Computed values

Within DFT (PBEsol), the (101) surface of Ir2Cu in I4/mcm (5.3 Å film) is found to have a surface formation energy of 1.88 J/m^2. orthorhombic W₂MoS₉ in Cmmm, #65 was studied in DFT (PBEsol), where its V/N equals 27.3 Å3/atom. Ti substituting for Nb in NbC in I4/mmm (under +0.75% of biaxial strain in the (001) plane, 1 in 16) was studied in DFT (PBE), where its density of states within about 0.4 eV of the Fermi energy equals 0.374 states/eV per atom. SiAs2O7 in P21/c was studied in DFT (PBEsol), where its avg. distance from As to its 4 NNs equals 1.702 Å. O substituting for N (next to 6 Hf) in Hf3Zr2N5 in R-3m (20% O) was studied in DFT (PBE), where its cell parameter a equals 3.231 Å, its mean distance between the dopant and its 6 nearest neighbours equals 2.324 Å and its lattice volume change on a per-atom basis equals 0.344 %. Within DFT (PBE), tetragonal NbAs₂ in I4/mmm, #139 is found to have a density of states within about 0.4 eV of the Fermi energy of 0.440 states/eV per atom. Neutral B in an interstitial position in orthorhombic LaAu in Cmcm, #63 (biaxially strained by -0.5% in the (001) plane, cell of 24 atoms) was studied in DFT-LDA, where its density of states within about 0.4 eV of the Fermi energy equals 0.832 states/eV per atom. A (001)-oriented surface of orthorhombic NiSi in Pmmn, #59 (film thickness 4.7 Å) was studied in rVV10, where its computed bandgap energy equals 0.00 eV. In the lab, bulk NiSi (Pnma) shows a band gap of 0 eV (metallic, no gap). A (100)-oriented surface of monoclinic ordered Ga₀.₅Al₀.₅As in C2, #5 (film thickness 8.1 Å) was studied in PET-OMat-S (machine-learned potential), where its surface formation energy equals 0.63 J/m^2. Within r2SCAN meta-GGA, trigonal B₂NP in P3m1, #156 is found to have a cell parameter a of 2.890 Å and a length of lattice vector c of 4.857 Å. A (11-20)-oriented surface of hexagonal ZrWC₂ in P-6m2, #187 (film thickness 7.7 Å) was studied in DFT (PBEsol), where its computed bandgap energy equals 0.00 eV. The (110) surface of CoPd2Ni in Pmm2 (6.4 Å film) was studied in DFT (PBEsol), where its surface formation energy equals 1.87 J/m^2. Within DFT (PBEsol), a (111)-oriented surface of cubic Na₂O in Fm-3m, #225 (film thickness 12.8 Å) is found to have a mean nearest-neighbour (NN) spacing of 2.396 Å, a slab thickness between the outermost nuclei of 11.21 Å and a smallest interatomic separation of 2.395 Å. A substitutional Te impurity at the Cl site in tetragonal ordered RbCl₀.₅I₀.₅ in P4/mmm, #123 (on 1 of 8 sublattice sites) was studied in MACE-MPA-0 (machine-learned potential), where its energy of substitution equals 2.78 eV. A 2D form of monoclinic Hf₂TiSe₃Te₃ in Cm, #8 (number of layers: 1) was studied in MACE-MPA-0 (machine-learned potential) (remark: doubtful: it includes the strain energy of another functional's geometry), where its E_f equals -1.04 eV/atom. Sn2Ge3Si3 in Cm was studied in DFT (PBEsol), where its cell parameter a equals 13.50 Å, its lattice parameter b equals 4.098 Å, its length of lattice vector c equals 7.113 Å and its interaxial angle β in the conventional cell equals 99.88 degrees.